DFT results

barium peroxide (space group P2$_1$/c)
functional: r2SCAN shifted to the HSE06 gap
photon energy at which the direct absorption coefficient reaches 1 μm⁻¹: 4.57 eV
calculated absorption onset energy minus bandgap: 0.16 eV
photon energy at which the direct absorption coefficient reaches 10 μm⁻¹: 5.14 eV
absorption coefficient at 589 nm from direct transitions: 0.00 per μm
photovoltaic efficiency limit of a 0.5 μm film from direct optical transitions: 0.0 %

Co$_2$Ta$_3$Hf (space group Fmm2)
functional: r2SCAN
mean Bader effective charge Q$_B$ of Hf: 1.23 e
mean Bader effective charge Q$_B$ of Ta: 0.50 e
mean Bader effective charge Q$_B$ of Co: -1.37 e

C$_{10}$H$_6$Cl$_4$O$_2$P$_2$ (space group P2$_1$)
functional: r2SCAN+rVV10 shifted to the HSE06 gap
refractive index at 589 nm nearly normal to the bc plane: 1.85
b-axis refractive index at 589 nm: 1.93
refractive index at 4° from [001] at a wavelength of 589 nm: 1.98

Sn$_2$Ga$_3$IrSc$_3$ (space group P$\bar{6}$2m)
functional: r2SCAN
K$_0$: 91 GPa

Na$_4$Br$_3$Cl (space group Pm$\bar{3}$m)
functional: r2SCAN+rVV10
avg. Bader vol. (Na): 9.4 Å3
avg. Bader vol. (Br): 40.9 Å3
avg. Bader vol. (Cl): 37.2 Å3

NbFeSr$_4$O$_8$ (space group Cmmm)
functional: r2SCAN+U
K$_0$: 131 GPa

UCs$_2$Cl$_5$F (space group Cm)
functional: r2SCAN+U
E_above_hull: 23 meV per atom
crystallographic density D$_x$: 3.82 g cm⁻³

NiCo$_8$Y$_3$ (space group R$\bar{3}$m)
functional: r2SCAN
ΔE$_f$: -0.11 eV atom⁻¹